When the gas-phase dissociative ionization e⁻ + AlBr3 → AlBr2⁺ + Br + 2 e⁻ is calculated with PBE0-D3(BJ)//ωB97X-D3(BJ) (remark: not checked against measurements), the thermodynamic threshold (T = 0 K) is 11.74 eV.
When a vacuum-separated HfO$_{2}$ (100) slab containing 6 cation planes and constructed from the non-centrosymmetric orthorhombic structure (space group Pca2_1) (polar axis c, 1×2 cell, bare, doped with 1 Ti for Hf per 51 Å² cell, dopants in the outermost cation layer) is calculated with one-shot HSE06 on r²SCAN+rVV10 orbitals and geometries (remark: not checked against measurements), the dopant formation energy with rutile TiO$_{2}$ as source and monoclinic HfO$_{2}$ as sink is -0.713 eV per Ti.
When Ca-Sn co-doped wurtzite GaN with 16.7% Ca and 16.7% Sn on the cation sites (fully relaxed, single Ga$_{32}$Ca$_{8}$Sn$_{8}$N$_{48}$ SQS, single domain) is calculated with r²SCAN (remark: the same calculation in r2SCAN+rVV10 missed its lab check), the piezoelectric charge constant d33 is 6.4 pm/V, the piezoelectric charge constant d31 is -3.0 pm/V, the piezoelectric charge constant d15 is -4.7 pm/V and the effective thin-film piezoelectric constant d33,f, clamped in plane, along c is 4.16 pm/V.
We ran rev-vdW-DF2 on r²SCAN+rVV10 geometries on the reaction B-N + NH3 → B-NH2 + H-N of one molecule with one B-N bond in amorphous SiBCN containing 8 atomic percent hydrogen (modeled as Si$_{28}$B$_{24}$N$_{54}$C$_{8}$H$_{10}$) (at a 1.44 Å bond chosen as representative, where the B under attack is bound to 2 N and 1 C and the departing N to 2 B and 1 Si, that N having back bonds at 98° and 129° to the bond) (remark: the same calculation in r2SCAN+rVV10 missed its lab check on reaction energies; the glass is a bond-switching model; this glass's gap and easiest reactions may be those of defects; the attacked bond doesn't fully break) and found that its reaction energy ΔE referenced to the isolated molecule and the bare glass, negative if favorable is -0.36 eV.
We ran r²SCAN + transition-state theory on H interstitial in an amorphous In-Zn mixed oxide (In:Zn = 5:1 by moles of metal) (sample #1, 174 atoms) (remark: a learned potential made the glass; the activation energy is too high, to judge by measurements) and found that its log₁₀(D / cm² s⁻¹) in charge state +1 at 100 °C is -17.4, its log₁₀(D / cm² s⁻¹) in charge state +1 at 200 °C is -14.2, its log₁₀(D / cm² s⁻¹) in charge state +1 at 300 °C is -12.2 and its log₁₀(D / cm² s⁻¹) in charge state +1 at 400 °C is -10.7.
We ran r²SCAN+rVV10 on Si$_{2}$H$_{6}$ adsorption on the bare alpha-quartz SiO$_{2}$(0001) slab capped by siloxane bridges (intact molecule, surface coverage 0.70 nm^-2) (remark: some Bader basins are ill defined) and found that its net Bader charge of the adsorbate is 0.02 e.
We ran r²SCAN+rVV10 on the etch step (*Si)2(*SiH)SiF + HF(g) → (*Si)2SiF2 + *SiH2 (HF breaking the Si-Si dimer bond; doped with P; P in place of a subsurface Si, two bonds from the site) on Si(100)-(2×1), with one H on each dimer atom (1.18 nm² cell) (remark: a state is metallic, and so sensitive to the k-mesh) and found that its zero-point vibrational energy (ZPVE) correction to the barrier height from the adsorbed state is -0.11 eV, its ZPE correction to E$_{TS}$ (referenced to the separated reactants) is -0.04 eV and its ZPE correction to E$_{ads}$ (before reaction) is 0.07 eV.
We ran r²SCAN on P on N's site in β-Si3N4 in P63/m (on the N site with 3 Si neighbours at a mean 1.74 Å, net spin 1 μB at charge +1 and 0 μB at charge 0, in a metastable form at charge +1) (remark: one charge is never the lowest (negative U); this method missed its lab check) and found that its charge-state transition level (+1/0) referenced to the VBM is 0.29 eV and its charge-state transition level (+1/0) under the CBM is 4.70 eV.
When a substitutional lithium impurity at the zinc site neighboring a zinc-on-gallium antisite in InGaZnO$_{4}$ in #10 (cation-ordered structure, lowest-energy configuration for each charge state) is calculated with HSE (remark: the supercell may bias an open shell's anisotropy; not checked against measurements), the lowest of the three principal elastic dipole components, charge -1, Fermi level pinned to the VBM (positive = lattice dilation) is 0.3 eV, the elastic dipole P$_{mid}$ (intermediate eigenvalue, positive for outward expansion of the crystal), charge -1, E$_{F}$ = VBM is 2.5 eV and the highest principal component of the elastic dipole tensor, P$_{max}$ (charge state -1, Fermi level at the valence band maximum, positive for expansion of the host) is 3.0 eV.
When zinc blende AlN with La on 8.33% of the cation sites (stress-free, one quasi-random Al44La4N48 cell) is calculated with GGA-PBEsol (remark: not checked against measurements), the E − E$_{wz}$ is 41.6 meV per formula unit.
We ran rev-vdW-DF2 on adsorbed Al(N(CH$_{3}$)$_{2}$)Cl$_{2}$ on the mixed Al–Co-terminated (110) facet of CoAl (remark: some starts fell apart, so it may be short-lived) and found that its maximum Al-Cl bond length within the adsorbate is 2.33 Å.
We ran PBEsol on HSE06 geometries on F on O's site next to interstitial H in α-Al2O3 in R-3c (charge +1, spin 1/2, about C1 symmetry) (remark: this charge is never the stable one) and found that its total spin population on the Al atoms is 0.03 electrons, its total spin population on the F atoms is 0.03 electrons, its total spin population on the H atoms is 0.61 electrons and its total spin population on the O atoms is 0.32 electrons.
When O on C's site next to a vacancy of Si in 4H-SiC in P63mc (4H polytype, charge +1, spin 3/2, on the hexagonal site of C and the quasi-cubic site of Si, about Cs symmetry, nucleus: C with 4 Si at 1.88 to 1.90 Å, 2.9 Å from the atom with the most spin, mean of 3 alike) is calculated with DD-PBE0 on HSE06 geometries (remark: a state with opposed spins is lower; not HSE06's ground state), the ¹³C isotropic hyperfine parameter a$_{iso}$ is 6.79 MHz, the dipolar part of the ¹³C hyperfine interaction, (A∥ − A$_{iso}$)/2 is 1.79 MHz and the N↑ − N↓ in the atom's Voronoi cell is 0.048 electrons.
When the reaction Ta(N(CH3)2)2* → Ta(N(CH3)2)* + N(CH3)2* on Si-terminated TaSi2(10-12) is calculated with rev-vdW-DF2 (remark: this method missed its lab check), the barrier height from the adsorbed reactant to the transition state is 0.60 eV.
When a C atom (bonded to O and Ru, and to 2 Mo of the surface) of intact adsorbed RuCpEt(CO)2 on bare Mo(110) slab (adsorption density 0.89 nm⁻²) is calculated with r²SCAN ΔSCF on r²SCAN+rVV10 geometries (remark: its lab check passed, but had no case like this), the C 1s core-electron binding energy (CEBE) from E$_{F}$ on a scale anchored to one measured line is 284.69 eV.
We ran r²SCAN+rVV10 on polar orthorhombic (Pca21) HfO2 with Y on 6.25% of the cation sites and Nb on 6.25% of the cation sites ((001) film at -2% biaxial strain, one quasi-random Hf28Y2Nb2O64 cell, single domain, axis 1 the long one and 3 along the polarization as counted from fluorite) (remark: not checked against measurements) and found that its d$_{33}$,eff of a clamped film along the film normal is -1.96 pm/V.